Crystal & Space group & Case & Method & Result \\
\hline
Ni$_{2}$GaO$_{4}$ & I4$_{1}$/amd & Fe incorporated on the Ga sublattice, 1 out of 4 & DFT-PBEsol & density of states within about 0.4 eV of the Fermi level 0.596 states/eV per atom; spin polarisation near the Fermi level 53.85 %; net spin moment of the cell 16.69 μB; largest spin moment on one atom 3.368 μB \\
Y6Ag4AlGa & C2/m & - & optB88-vdW & density of states within about 0.4 eV of the Fermi level 0.884 states/eV per atom \\
CaCuSn & Pnma & Pb incorporated on the Sn sublattice, 1 out of 8 & HSE12s & density of states within about 0.4 eV of the Fermi level 0.362 states/eV per atom \\
BaCuBiAs & P4/nmm & neutral As-on-Cu antisite, 32-atom cell & DFT-r2SCAN & density of states within about 0.4 eV of the Fermi level 0.505 states/eV per atom \\
PtGaSi & P4/nmm & neutral Pt antisite on the Si site, supercell size: 24 atoms & DFT-HSE06 & density of states within about 0.4 eV of the Fermi level 0.302 states/eV per atom \\
Mo2WHfSi8 & Cmmm & neutral Mo vacancy, 24-atom host supercell & DFT-r2SCAN & density of states within about 0.4 eV of the Fermi level 0.286 states/eV per atom \\
Ti$_{2}$AlC MAX phase & P6$_{3}$/mmc & Co incorporated on the Ti sublattice, 1 out of 16 & vdW-DF-cx & density of states within about 0.4 eV of the Fermi level 0.521 states/eV per atom \\
Ti$_{5}$Ru$_{4}$Al & P4/mmm & neutral Ti antisite on the Al site, supercell size: 40 atoms & DFT-HSE06 & density of states within about 0.4 eV of the Fermi level 0.300 states/eV per atom \\
Ca$_{6}$As$_{3}$O$_{2}$ & I4/mmm & - & DFT-PBEsol & density of states within about 0.4 eV of the Fermi level 0.504 states/eV per atom \\
ScNi$_{4}$Cu & F$\bar{4}$3m & - & DFT-HSE06 & density of states within about 0.4 eV of the Fermi level 0.535 states/eV per atom \\
Sc$_{2}$C (discandium carbide) & R$\bar{3}$m & neutral missing Sc atom, supercell size: 36 atoms & DFT-r2SCAN & density of states within about 0.4 eV of the Fermi level 0.624 states/eV per atom \\
Fe$_{2}$Pt$_{5}$Ge & Pbam & Bi incorporated on the Ge sublattice, 1 out of 4 & HSE12s & density of states within about 0.4 eV of the Fermi level 0.207 states/eV per atom; net spin moment of the cell 0.000 μB; largest spin moment on one atom 3.656 μB \\